[B2GP-PLYP-D3(BJ)//ωB97X-D3(BJ)] gas-phase dissociation GaCl2(NMe2) → GaCl(NMe2) + Cl (remark: not checked against measurements): dissociation energy at 0 K = 4.33 eV
[PBEsol on r²SCAN geometries] an extra Bi atom in organosilicate glass (SiCOH) with two methyl groups to three Si, charge 0, mean over cells' lowest sites (remark: not checked against measurements; the glass is a bond-switching model): solution energy referenced to bulk Bi = 2.72 eV, dissolution energy with respect to a free Bi atom = -0.19 eV
[r²SCAN on r²SCAN+rVV10 geometries] bare W(110), C atom (in C5O5W; bonded to O and W; one of 3 alike) of the adsorbed product of the step W(CO)6 → W(CO)5* + CO*, coverage 0.88 per nm² (remark: the product may have lower forms): ground-state Bader charge of C = 0.91 e, Q_Bader of C (final state, incl. core-hole charge) = 0.28 e, Bader electrons gained by the adsorbate upon core-hole creation (overestimates the charge transfer) = 0.94, initial-state ΔBE(C 1s) range across like atoms (max − min) = 0.11 eV
[r²SCAN on HSE06 geometries] hexagonal La2O3 in P-3m1, interstitial H next to interstitial H, charge -1, spin 1/2, about C2 symmetry, nucleus: La with 7 O at 2.35 to 2.76 Å, 4.81 Å from the atom with the most spin, mean of 2 alike (remark: this charge is never the stable one; the isotropic part lacks core polarization): A_iso(¹³⁹La) = 25.5 MHz, anisotropic ¹³⁹La hyperfine coupling constant b (A∥ = a + 2b) = 3.77 MHz
[rev-vdW-DF2] otherwise H-covered Si(110), band of the Si-H stretch of SiH bonded to three Si (one mode per cell) at the reacting site after the step GeH4(g) → GeH3* + H* (at two bonded surface atoms (bare Si and bare Si)), 1.3 nm² cell (remark: not checked against measurements; the product may have lower forms): IR intensity per cell from the dynamic dipole normal to the surface = 8.6 km/mol
[ωB97M-V without VV10//ωB97X-D3(BJ)] gaseous ClF, name: chlorine monofluoride: permanent electric dipole moment = 0.88 D
[r²SCAN+rVV10 on r²SCAN geometries] an extra Ni atom in amorphous Al2O3, Fermi level at mid-gap (remark: not checked against measurements; a learned potential made the glass): lowest-energy charge state = 1 e
[PBEsol on r²SCAN geometries] aluminium nitride in P6₃mc, Sb substituting for N at an IDB*-type inversion domain boundary on (101̄0), charge 0 (remark: not checked against measurements): segregation energy at the site closest to the fault plane (negative = bound) = 0.154 eV, minimum segregation energy among sites near the fault, negative if attractive = -0.052 eV